Relaxed structures from a DFT study of Mo on Al's site in AlN (P63mc)

They can include metastable forms, forms that only their symmetry keeps from distorting, and reference structures, such as a clean host or a free molecule. Many lattices were held, and may come from another functional. Learned potentials proposed many of the starting structures, and made any amorphous part.

A supercell with the defect (79 Al, 1 Mo and 80 N atoms, net moment 1 μB), relaxed in HSE06:
160
Lattice="-12.4285 0 0 6.2142 -5.3817 9.9579 -1.5536 13.4542 0" pbc="T T T"
Al -12.424 1.792 0.002
Al -3.109 1.795 0
Al -10.873 4.482 0.001
Al -7.769 4.484 -0.001
Al -4.669 4.478 0.002
Al -1.547 4.478 0.006
Al -12.426 7.175 0.002
Al -9.321 7.174 0.003
Al -6.217 7.175 0.002
Al -3.107 12.557 0.001
N -10.854 -0.869 1.898
N -7.769 -0.891 1.899
N -4.68 -0.87 1.896
N -1.553 -0.91 1.904
N -9.316 1.803 1.9
N -6.225 1.795 1.901
N -3.108 1.788 1.901
N 0.006 1.784 1.905
N -10.873 4.48 1.905
N -7.771 4.485 1.903
N -4.677 4.454 1.902
N -1.538 4.454 1.904
N -3.109 6.995 1.869
N -9.322 7.172 1.907
N -6.216 7.173 1.907
N 0 7.172 1.907
N -10.846 9.87 1.897
N -7.796 9.87 1.897
N -4.841 9.949 1.855
N -1.368 9.953 1.854
Mo -3.098 9.038 2.151
Al -10.861 0.91 2.496
Al -7.771 0.898 2.493
Al -4.671 0.911 2.49
Al -1.553 0.897 2.489
Al -9.319 3.59 2.496
Al -6.227 3.579 2.496
Al -3.107 3.582 2.488
Al 0.01 3.574 2.497
Al -4.679 6.235 2.509
Al -1.539 6.236 2.509
Al -10.873 6.27 2.496
Al -7.771 6.272 2.496
Al -9.321 8.967 2.496
Al -6.278 8.962 2.513
Al 0.067 8.96 2.514
Al -10.868 11.663 2.488
Al -7.773 11.665 2.487
Al -4.692 11.703 2.508
Al -1.521 11.708 2.509
N -9.319 -1.794 4.39
N -6.216 -1.792 4.39
N -3.114 -1.781 4.394
N 0.008 -1.781 4.395
N -7.772 0.899 4.397
N -4.664 0.901 4.391
N -1.554 0.897 4.388
N 1.561 0.902 4.399
N -9.321 3.589 4.4
N -6.221 3.588 4.4
N -3.107 3.586 4.389
N 0.005 3.586 4.4
N -7.769 6.276 4.399
N -4.668 6.273 4.397
N -1.546 6.272 4.397
N 1.554 6.275 4.399
N -9.321 8.971 4.396
N -6.225 8.969 4.4
N -3.106 8.978 4.37
N 0.012 8.969 4.4
Al -3.107 7.193 4.945
Al -7.768 -0.897 4.98
Al -4.666 -0.893 4.985
Al -1.554 -0.897 4.981
Al 1.561 -0.895 4.986
Al -9.32 1.8 4.995
Al -6.215 1.793 4.981
Al -3.108 1.792 4.978
Al -0.001 1.79 4.979
Al -7.772 4.484 4.995
Al -4.659 4.483 4.981
Al -1.555 4.482 4.981
Al 1.557 4.482 4.994
Al -9.322 7.178 4.981
Al -6.213 7.176 4.984
Al -0.001 7.175 4.984
Al -7.771 9.871 4.989
Al -4.646 9.865 4.955
Al -1.567 9.864 4.956
Al 1.557 9.87 4.99
N -6.216 -3.586 6.885
N -3.108 -3.586 6.868
N 0.001 -3.586 6.868
N 3.109 -3.585 6.887
N -7.768 -0.899 6.879
N -4.663 -0.896 6.883
N -1.554 -0.897 6.879
N 1.557 -0.898 6.882
N -6.211 1.791 6.877
N -3.107 1.792 6.879
N -0.003 1.79 6.876
N 3.108 1.802 6.905
N -7.774 4.482 6.907
N -4.658 4.484 6.877
N -1.556 4.484 6.877
N 1.56 4.481 6.906
N -9.321 7.18 6.878
N -6.212 7.178 6.88
N -3.107 7.176 6.865
N -0.001 7.178 6.88
Al -6.214 -1.793 7.473
Al -3.107 -1.796 7.464
Al -0.001 -1.797 7.463
Al 3.108 -1.792 7.475
Al -7.76 0.893 7.468
Al -4.659 0.896 7.472
Al -1.555 0.895 7.471
Al 1.546 0.894 7.468
Al -6.204 3.583 7.461
Al -3.107 3.586 7.467
Al -0.01 3.582 7.46
Al 3.107 3.588 7.512
Al -7.766 6.291 7.462
Al -4.655 6.282 7.46
Al -1.559 6.282 7.46
Al 1.552 6.291 7.462
Al -6.209 8.975 7.463
Al -3.107 8.971 7.453
Al -0.004 8.975 7.463
Al 3.108 8.972 7.475
N -4.656 -4.477 9.364
N -1.555 -4.484 9.361
N 1.549 -4.476 9.365
N 4.661 -4.483 9.376
N -6.21 -1.797 9.371
N -3.107 -1.792 9.367
N -0.005 -1.795 9.364
N 3.108 -1.79 9.375
N -4.659 0.896 9.374
N -1.556 0.896 9.372
N 1.539 0.889 9.359
N 4.676 0.888 9.36
N -6.195 3.58 9.352
N -3.107 3.584 9.364
N -0.018 3.58 9.351
N -7.763 6.302 9.356
N -4.659 6.279 9.366
N -1.555 6.28 9.366
N 1.549 6.302 9.355
N 3.107 3.59 9.477
Al 1.498 4.52 9.928
Al 4.717 4.52 9.924
Al -3.103 -3.584 9.955
Al -0.006 -3.586 9.955
Al 3.107 1.736 9.956
Al -4.651 4.485 9.955
Al -1.562 4.485 9.955
Al -6.205 7.188 9.955
Al -3.107 7.179 9.954
Al -0.008 7.188 9.954

A supercell with the defect (79 Al, 1 Mo and 80 N atoms, net moment 3 μB), relaxed in HSE06:
160
Lattice="-12.4285 0 0 6.2142 -5.3817 9.9579 -1.5536 13.4542 0" pbc="T T T"
Al -12.423 1.794 0.001
Al -9.319 1.797 -0.001
Al -6.221 1.793 -0.001
Al -3.109 1.796 0
Al -10.873 4.483 0.001
Al -7.769 4.484 0.001
Al -4.67 4.471 0.003
Al -1.545 4.471 0.003
Al -9.321 7.175 0.002
Al -6.216 7.174 -0.001
Al -10.869 9.866 -0.001
Al -7.774 9.867 0
Al -12.425 12.569 0.005
Al -9.323 12.559 0
Al -6.217 12.57 0.004
N -4.809 9.985 1.844
N -1.406 9.985 1.844
N -10.859 -0.865 1.903
N -7.77 -0.894 1.9
N -4.675 -0.863 1.901
N -1.553 -0.876 1.892
N -9.316 1.805 1.902
N -6.229 1.791 1.902
N -3.109 1.794 1.9
N 0.01 1.789 1.903
N -4.685 4.44 1.902
N -1.53 4.441 1.902
N -10.871 4.484 1.904
N -7.77 4.488 1.903
N -3.108 6.94 1.861
N -9.321 7.175 1.905
N -6.212 7.175 1.903
N -0.003 7.174 1.903
N -10.855 9.869 1.896
N -7.789 9.872 1.897
Mo -3.109 8.939 2.338
Al -10.862 0.91 2.496
Al -7.773 0.895 2.493
Al -4.669 0.913 2.491
Al -1.552 0.909 2.487
Al -9.319 3.592 2.495
Al -6.233 3.573 2.497
Al -3.108 3.583 2.488
Al 0.017 3.572 2.498
Al -4.689 6.219 2.503
Al -1.524 6.217 2.503
Al -10.872 6.276 2.493
Al -7.77 6.278 2.493
Al -9.321 8.971 2.492
Al -6.248 8.978 2.491
Al 0.035 8.976 2.491
Al -10.876 11.665 2.485
Al -7.767 11.668 2.485
Al -4.668 11.708 2.497
Al -1.546 11.705 2.497
N -9.322 -1.795 4.388
N -6.214 -1.792 4.388
N -3.109 -1.784 4.395
N 0.001 -1.785 4.395
N -7.772 0.898 4.398
N -4.663 0.903 4.392
N -1.553 0.9 4.389
N 1.559 0.902 4.401
N -9.32 3.59 4.4
N -6.223 3.585 4.401
N -3.107 3.586 4.391
N 0.008 3.585 4.401
N -7.767 6.277 4.396
N -4.667 6.264 4.397
N -1.547 6.264 4.396
N 1.553 6.276 4.396
N -3.107 8.947 4.438
N -9.321 8.971 4.391
N -6.217 8.971 4.387
N 0.002 8.97 4.387
Al -7.769 -0.9 4.976
Al -4.664 -0.893 4.98
Al -1.554 -0.895 4.982
Al 1.557 -0.897 4.98
Al -9.32 1.799 4.993
Al -6.217 1.79 4.982
Al -3.107 1.792 4.98
Al 0.001 1.79 4.981
Al -7.772 4.484 4.993
Al -4.663 4.474 4.984
Al -1.552 4.474 4.984
Al 1.558 4.483 4.993
Al -9.321 7.179 4.976
Al -6.211 7.177 4.978
Al -3.108 7.152 4.986
Al -0.003 7.176 4.978
Al -7.769 9.87 4.978
Al -4.662 9.871 4.974
Al -1.554 9.87 4.973
Al 1.554 9.868 4.98
N -6.213 -3.588 6.877
N -3.108 -3.586 6.877
N 0 -3.588 6.876
N 3.106 -3.588 6.879
N -7.768 -0.903 6.876
N -4.661 -0.896 6.88
N -1.554 -0.896 6.881
N 1.555 -0.901 6.878
N -6.212 1.79 6.878
N -3.107 1.792 6.88
N -0.003 1.79 6.878
N 3.108 1.798 6.905
N -7.775 4.482 6.904
N -4.66 4.481 6.881
N -1.554 4.481 6.881
N 1.561 4.481 6.904
N -9.321 7.182 6.871
N -6.21 7.178 6.875
N -3.108 7.165 6.886
N -0.004 7.178 6.875
Al -6.212 -1.795 7.467
Al -3.107 -1.794 7.468
Al -0.002 -1.796 7.466
Al 3.107 -1.795 7.47
Al -7.759 0.888 7.463
Al -4.659 0.895 7.471
Al -1.555 0.895 7.471
Al 1.546 0.889 7.464
Al -6.208 3.582 7.464
Al -3.107 3.585 7.469
Al -0.006 3.582 7.464
Al 3.107 3.585 7.508
Al -7.767 6.293 7.458
Al -4.662 6.276 7.471
Al -1.552 6.277 7.471
Al 1.553 6.292 7.458
Al -6.212 8.972 7.466
Al -3.108 8.967 7.46
Al -0.002 8.972 7.467
Al 3.108 8.975 7.466
N -7.767 6.304 9.349
N 1.553 6.305 9.348
N -4.657 -4.479 9.365
N -1.556 -4.486 9.364
N 1.551 -4.476 9.366
N 4.662 -4.474 9.366
N -6.207 -1.797 9.366
N -3.106 -1.792 9.369
N -0.007 -1.797 9.365
N 3.107 -1.791 9.371
N -4.658 0.896 9.372
N -1.555 0.897 9.372
N 1.537 0.882 9.357
N 4.677 0.881 9.357
N -6.201 3.582 9.357
N -3.107 3.586 9.367
N -0.012 3.583 9.357
N -4.664 6.279 9.371
N -1.551 6.28 9.372
N 3.107 3.58 9.473
Al 3.107 1.723 9.937
Al 1.507 4.522 9.93
Al 4.707 4.521 9.93
Al -6.212 1.791 9.957
Al 3.107 7.188 9.952
